Calculated properties

Calculations on rhombohedral ordered Cd0.5Zn0.5S (R3m) with r2SCAN (remark: without LO-TO splitting) yield a highest zone-center phonon frequency of 338 cm⁻¹.
Calculations on trigonal In5AlAs2Sb4 (P3m1) (biaxially strained by -1% in the (0001) plane) with r2SCAN (remark: without LO-TO splitting) yield a highest zone-center phonon frequency of 344 cm⁻¹.
Calculations on tetragonal ScHf4Cu (P4/mmm) with PET-MAD-S 1.6 (machine-learned potential) (remark: without LO-TO splitting) yield a highest zone-center phonon frequency of 153 cm⁻¹.
With r²SCAN+D3(BJ), we obtain for monoclinic CdPSeO2 (C2/m) (remark: without LO-TO splitting) a highest zone-center phonon frequency of 1067 cm⁻¹.
Calculations on tetragonal cadmium germanium nitride (I-4m2) with rev-vdW-DF2 (remark: without LO-TO splitting) yield a highest zone-center phonon frequency of 870 cm⁻¹.
With r2SCAN, we obtain for monoclinic AgAuTe2 (C2/m) (remark: without LO-TO splitting) a highest zone-center phonon frequency of 170 cm⁻¹.
With r²SCAN+D3(BJ), we obtain for Cl3F (Cmc21) (at 2 GPa) (remark: without LO-TO splitting) a highest zone-center phonon frequency of 545 cm⁻¹.
Calculations on hexagonal WVN2 (P-6) with PET-MAD-S 1.6 (machine-learned potential) (remark: without LO-TO splitting) yield a highest zone-center phonon frequency of 627 cm⁻¹.